Computed values

1. HfZrTiNi4As4 [Pm]: HSE theoretical E_gap 0.00 eV
2. rhombohedral ScLa3Rb4Se8 [R-3m]: HSE theoretical E_gap 2.68 eV
3. rhombohedral TiCr3Na3S8 [R-3m]: HSE theoretical E_gap 1.78 eV
4. cubic IrFe2Ge [F-43m]: r²SCAN theoretical E_gap 0.00 eV
5. triclinic C15H14N2O2 [P-1]: r2SCAN+rVV10 theoretical E_gap 3.58 eV
6. AgMg2AlSe4 [I-42m]: HSE theoretical E_gap 2.91 eV
7. Ba5In2P6 [Pbam]: HSE theoretical E_gap 0.71 eV
8. triclinic V2OF5 [P1]: HSE theoretical E_gap 2.75 eV
9. Rb4Sm3BiSe8 [R-3m]: HSE (remark: 4f levels left out) theoretical E_gap 2.90 eV
10. cubic InIrTi6 [Pm-3]: r²SCAN theoretical E_gap 0.00 eV
11. monoclinic Sn2FeO2Cl2 [C2/m]: HSE theoretical E_gap 2.81 eV
12. tetragonal Cs2U2O16Se3 [P-42_1m]: HSE theoretical E_gap 4.53 eV